{"compound": "Zr2VSe6", "space_group": "R-3", "system": "sheet, 2 layers", "method": "HSE06+D3(BJ)", "net moment [μB/atom]": 0.1}
{"compound": "tetragonal Ag2AlBO4", "space_group": "I-4", "method": "MACE-MPA-0 (machine-learned potential)", "lowest optical phonon at the zone centre (negative if imaginary) [cm⁻¹]": 70.54}
{"compound": "Ru5Ni2", "space_group": "R-3m", "system": "(11-20) surface, 5.3 Å film", "method": "GGA-PBEsol", "computed band gap [eV]": 0.0}
{"compound": "monoclinic Ba2BiKO", "space_group": "P2/m", "system": "chlorine at the oxygen position, 1 of 6 replaced", "method": "r²SCAN", "computed widest gap near the Fermi level [eV]": 0.609, "computed gap between filled and empty levels [eV]": 0.000}
{"compound": "Al2NbTa2", "system": "(100)-oriented slab, with a thickness of about 14 Å, orientation given in the ordered crystal's own axes", "method": "rMS-RPBEl", "density of states within about 0.2 eV of the Fermi level [states/eV per atom]": 0.607}
{"compound": "monoclinic As4Fe(010)", "space_group": "C2/m", "system": "film 11.2 angstroms in thickness", "method": "HSE", "remark": "doubtful: it includes the strain energy of another functional's geometry", "surface energy [J/m2]": 0.6}
{"compound": "hexagonal yttrium fluoroselenide(10-10)", "space_group": "P63/mmc", "system": "film 7.0 angstroms in thickness", "method": "GGA-PBEsol", "surface energy [J/m2]": 0.8}
{"compound": "rhombohedral AgCuF6(11-20)", "space_group": "R-3", "system": "film 13.1 angstroms in thickness", "method": "HSE", "net moment [μB/atom]": 0.0}
{"compound": "tetragonal Al4Ni3Pt", "space_group": "I4/mmm", "system": "neutral nickel on the platinum site, supercell of 32 atoms", "method": "mBEEF", "density of states within about 0.4 eV of the Fermi level [states/eV per atom]": 0.410}
{"compound": "tetragonal Co2GeNi4Pt2Si3", "space_group": "I4mm", "method": "SOGGA", "remark": "doubtful: it includes the strain energy of another functional's geometry", "energy of formation [eV/atom]": -0.5}
{"compound": "orthorhombic triiron aluminide", "space_group": "Immm", "method": "GGA-PBEsol", "density of states within about 0.4 eV of the Fermi level [states/eV per atom]": 1.052, "shear modulus (Hill average) [GPa]": 85.85, "Young's modulus (Hill average) [GPa]": 223.2, "largest spin moment on one atom [μB]": 2.351, "Poisson's ratio (Hill average)": 0.300, "longitudinal speed of sound in a polycrystal [km/s]": 6.495, "experimental value": "Fe3Al (Fm-3m): Young's modulus 141 GPa, ordered moment 2.2 μB (for Fe, Fe site with eight Fe neighbours)"}
{"compound": "triclinic RuSe4W2(100)", "space_group": "P-1", "system": "film 13.1 angstroms in thickness", "method": "r²SCAN", "ionization energy [eV]": 5.0}
{"compound": "orthorhombic ordered Sr0.25Ca0.75Ag", "space_group": "Pmm2", "system": "zinc at the silver position (next to 2 Ag, 6 Ca and 1 Sr), 1 of 16 replaced", "method": "BEEF-vdW", "density of states within about 0.4 eV of the Fermi level [states/eV per atom]": 0.583}
{"compound": "tetragonal NbRu3Si2", "space_group": "P4/mmm", "system": "manganese at the ruthenium position (13-fold site), 1 of 12 replaced", "method": "r²SCAN", "lattice constant a [Å]": 2.922, "lattice constant c [Å]": 9.361, "mean distance from the doped site to its 13 nearest neighbours [Å]": 2.702, "change in volume per atom [%]": -0.868}
{"compound": "MgNbRuAl", "space_group": "F-43m", "system": "(110) surface, 17.7 Å film", "method": "r2SCAN+rVV10", "work function [eV]": 4.3}
{"compound": "trigonal Al3Cu2", "space_group": "P-3m1", "system": "tantalum at the copper position, 1 of 18 replaced", "method": "mBEEF", "density of states within about 0.4 eV of the Fermi level [states/eV per atom]": 0.273}
{"compound": "orthorhombic Fe2Ga3Mn", "space_group": "Cmmm", "system": "zinc at the iron position, 1 of 12 replaced", "method": "r²SCAN", "substitution energy [eV]": 0.5}
{"compound": "chalcopyrite zinc tin nitride(110)", "system": "film 6.7 angstroms in thickness", "method": "HSE12", "computed smallest direct gap [eV]": 1.981}
{"compound": "CaV2O5", "space_group": "Pmmn", "method": "GGA-PBEsol", "largest spin moment on one atom [μB]": 0.691}
{"compound": "tetragonal Ge3LaRu", "space_group": "I4mm", "system": "neutral vacancy on the germanium sublattice (5-fold site), pure-element reservoirs, 25-atom supercell", "method": "PET-MAD-S 1.6 (machine-learned potential)", "defect formation energy [eV]": 1.9}
{"compound": "RbKMgH4", "space_group": "I4mm", "system": "(100) surface, 6.1 Å film", "method": "DFT-LDA", "ionization energy [eV]": 3.3}
{"compound": "RhPt2Ga2", "space_group": "P-3m1", "system": "(0001) surface, 10.4 Å film", "method": "DFT-LDA", "remark": "doubtful", "density of states within about 0.2 eV of the Fermi level [states/eV per atom]": 0.423}
{"compound": "monoclinic AtBrMg", "space_group": "C2/m", "method": "LDA (VWN)", "computed band gap [eV]": 2.4}
{"compound": "CaCO3-IIIb", "space_group": "P-1", "system": "neutral C vacancy (site 2 of 2), 40-atom cell, from the pure elements", "method": "MACE-MPA-0 (machine-learned potential)", "defect formation energy [eV]": 6.6}